Simulation summary

At the r2SCAN with HSE06's shift level, amorphous Ga17In13Te70 (remark: a learned potential made the glass) shows a n(1550 nm) of 3.898. According to r2SCAN+rVV10, amorphous Si50Te50 (remark: a learned potential made the glass) has a mass density ρ_m of 4.091 g cm⁻³, a Young's modulus of 28.784 GPa, an average CN of 3.017, an average bond length of 2.486 Å and a formation energy per atom of 0.068 eV per atom. At the r2SCAN+rVV10 level, amorphous Ge37Sb14Te49 (remark: a learned potential made the glass; this method failed its lab check; its conductivities tend to be low) shows an Allen-Feldman thermal conductivity at 300 K of 0.160 W/(m·K) and a coefficient of thermal diffusivity at 300 K of 0.125 mm²/s. According to r2SCAN+rVV10, amorphous Si51Ta31Hf18 oxide (remark: a learned potential made the glass) has an electronic dielectric constant ε_el of 2.95 and an ε_s of 7.95. According to r2SCAN+rVV10, amorphous GeSb4Te7 (remark: a learned potential made the glass; this method failed its lab check; its conductivities tend to be low) has a thermal conductivity (Allen-Feldman, 100 K) of 0.144 W/(m·K), a thermal conductivity (Allen-Feldman, 150 K) of 0.150 W/(m·K), a thermal conductivity (Allen-Feldman, 200 K) of 0.152 W/(m·K), a thermal conductivity (Allen-Feldman, 250 K) of 0.153 W/(m·K), a thermal conductivity (Allen-Feldman, 400 K) of 0.154 W/(m·K) and a thermal conductivity (Allen-Feldman, 500 K) of 0.155 W/(m·K). According to r2SCAN+rVV10, amorphous Si35.8Al4.9O20.2N39.2 (remark: a learned potential made the glass) has a vibrational specific heat (harmonic, T = 100 K) of 0.181 J/(g K), a vibrational specific heat (harmonic, T = 150 K) of 0.335 J/(g K), a vibrational specific heat (harmonic, T = 200 K) of 0.476 J/(g K), a vibrational specific heat (harmonic, T = 250 K) of 0.599 J/(g K), a vibrational specific heat (harmonic, T = 300 K) of 0.703 J/(g K) and a vibrational specific heat (harmonic, T = 400 K) of 0.859 J/(g K). At the r2SCAN+rVV10 level, amorphous Y41Zr38Hf21 oxide (remark: a learned potential made the glass) shows a vibrational specific heat (harmonic, T = 100 K) of 0.163 J/(g K), a vibrational specific heat (harmonic, T = 150 K) of 0.249 J/(g K), a vibrational specific heat (harmonic, T = 200 K) of 0.315 J/(g K), a vibrational specific heat (harmonic, T = 250 K) of 0.362 J/(g K), a vibrational specific heat (harmonic, T = 300 K) of 0.395 J/(g K) and a vibrational specific heat (harmonic, T = 400 K) of 0.436 J/(g K). According to r2SCAN+rVV10, amorphous Ti40La34Al26 oxide (remark: a learned potential made the glass) has a vibrational specific heat (harmonic, T = 100 K) of 0.201 J/(g K), a vibrational specific heat (harmonic, T = 150 K) of 0.305 J/(g K), a vibrational specific heat (harmonic, T = 200 K) of 0.387 J/(g K), a vibrational specific heat (harmonic, T = 250 K) of 0.449 J/(g K), a vibrational specific heat (harmonic, T = 300 K) of 0.495 J/(g K) and a vibrational specific heat (harmonic, T = 400 K) of 0.556 J/(g K).